Simulation summary

Formula & Space group & Method & R at λ = 450 nm [%] & R at λ = 550 nm [%] & R at λ = 633 nm [%] & R at λ = 650 nm [%] \\
\hline
TiSnS2 & No. 194 & DFT (r2SCAN) & 43 & 50 & 46 & 45 \\
ZrNi2Ir & No. 123 & DFT (r2SCAN) & 66 & 62 & 59 & 59 \\
hexagonal Laves phase TaCr2 & - & DFT (r2SCAN) & 64 & 62 & 61 & 61 \\
NiPd2Ga8 & No. 12 & DFT (r2SCAN) & 65 & 68 & 69 & 70 \\
ScZrTa2C4 & I4/mmm & DFT (r2SCAN) & 40 & 40 & 39 & 39 \\
MgNiPdZn & No. 216 & DFT (r2SCAN) & 54 & 60 & 56 & 57 \\
ZrTaNb & No. 74 & DFT (r2SCAN) & 65 & 61 & 57 & 56 \\
La3Cu3Zn8 & No. 71 & DFT (r2SCAN) & 62 & 63 & 64 & 65 \\
Ag4Al5 & No. 2 & DFT (r2SCAN) & 75 & 79 & 81 & 81 \\
Ti2MoGe & No. 123 & DFT (r2SCAN) & 56 & 55 & 56 & 56 \\
Y4Mg3Ag & No. 123 & DFT (r2SCAN) & 49 & 52 & 54 & 54 \\
ScRh3Al2 & No. 123 & DFT (r2SCAN) & 40 & 46 & 49 & 50 \\